1. bare CoSi2(111), ending in a Si-Co-Si trilayer, ordered monolayer of the thiol C6H6S (R-SH → RS* + ½ H2, R = phenyl), molecular coverage 3.28 nm⁻², 2 per periodic cell: r2SCAN+rVV10 on rev-vdW-DF2 geometries (remark: not checked against measurements) monolayer formation energy per molecule from the uncoated substrate and the vapor (negative values favorable) -1.75 eV, Φ_bare 5.34 eV
2. clean Ta(110) single-crystal surface, ordered monolayer of the phosphonic acid C8H19O3P (R-PO(OH)2 → RPO3* + H2, R = octyl), molecular coverage 5.21 nm⁻², 2 per periodic cell: optB88-vdW on rev-vdW-DF2 geometries (remark: not checked against measurements) monolayer formation energy per molecule from the uncoated substrate and the vapor (negative values favorable) -4.52 eV
3. unfunctionalized MgO(100), ordered monolayer of the phosphonic acid C8H19O3P (R-PO(OH)2 → RPO3H* + H*, R = octyl, H* on a surface anion), molecular coverage 4.55 nm⁻², 2 per periodic cell: BEEF-vdW on rev-vdW-DF2 geometries (remark: not checked against measurements; protons moved, so the layer isn't quite the equation's product; the molecules pull a cation off the surface, and may etch it) monolayer formation energy per molecule from the uncoated substrate and the vapor (negative values favorable) -2.63 eV
4. clean Rh(111) single-crystal surface, ordered monolayer of the sulfonic acid C6H6O3S (R-SO3H → RSO3* + ½ H2, R = phenyl), molecular coverage 3.22 nm⁻², 1 per periodic cell: BEEF-vdW on rev-vdW-DF2 geometries (remark: not checked against measurements) monolayer formation energy per molecule from the uncoated substrate and the vapor (negative values favorable) -0.90 eV, Φ_bare 5.37 eV
5. unfunctionalized NiAl(110), ordered monolayer of the thiol C6HF5S (R-SH → RS* + ½ H2, R = pentafluorophenyl), molecular coverage 3.46 nm⁻², 2 per periodic cell: optB88-vdW on rev-vdW-DF2 geometries (remark: not checked against measurements) monolayer formation energy per molecule from the uncoated substrate and the vapor (negative values favorable) -1.51 eV
6. clean Ir(111) single-crystal surface, ordered monolayer of the alcohol C8H18O (R-OH → RO* + ½ H2, R = octyl), molecular coverage 4.49 nm⁻², 2 per periodic cell: optB88-vdW on rev-vdW-DF2 geometries (remark: not checked against measurements; a thicker slab probably binds a little more strongly) monolayer formation energy per molecule from the uncoated substrate and the vapor (negative values favorable) -0.88 eV
7. bare hex-La₂O₃(0001), ordered monolayer of the alcohol C10H5F17O (R-OH → RO* + H*, R = 1H,1H,2H,2H-perfluorodecyl, H* on a surface anion), molecular coverage 2.49 nm⁻², 1 per periodic cell: rev-vdW-DF2 (remark: not checked against measurements; includes a rearrangement of the surface) monolayer formation energy per molecule from the uncoated substrate and the vapor (negative values favorable) -1.64 eV, energy change per unit area on reaction of the gas with the uncoated surface (negative if energy is released) -4.1 eV/nm²
8. clean Ru(0001) single-crystal surface, ordered monolayer of the phosphonic acid C18H39O3P (R-PO(OH)2 → RPO3H* + ½ H2, R = octadecyl), molecular coverage 4.54 nm⁻², 2 per periodic cell: optB88-vdW on rev-vdW-DF2 geometries (remark: not checked against measurements) monolayer formation energy per molecule from the uncoated substrate and the vapor (negative values favorable) -4.26 eV